formula & space group & case & functional & remark & result \\
\hline
alpha-Al2O3 & R-3c & N on O's site next to N on O's site, charge +2, spin 1, about C1 symmetry, nucleus: Al with 4 O at 1.74 to 2.08 Å and 2 N at 1.94 to 2.08 Å, 1.94 Å from the atom with the most spin & HSE & - & ²⁷Al C_Q 6.79 MHz; asymmetry parameter of the electric-field-gradient (EFG) tensor 0.71; site spin magnetisation (Voronoi-cell integration) 0.042 electrons; N_s↑ − N_s↓ in the atom's PAW sphere -0.001 electrons; l = 1 component of the spin population in the atom's PAW sphere 0.007 electrons; d-orbital spin population in the atom's PAW sphere 0.017 electrons \\
2H-AlN & - & O-vacancy pair (O_N–V_Al), charge +1, spin 3/2, about Cs symmetry, nucleus: Al with 4 N at 1.88 to 1.90 Å, 1.9 Å from the atom with the most spin, mean of 2 alike & PBEsol on HSE06 geometries & a state with opposed spins is lower; the ground state is unsure & ²⁷Al C_Q 3.93 MHz; site spin magnetisation (Voronoi-cell integration) 0.003 electrons \\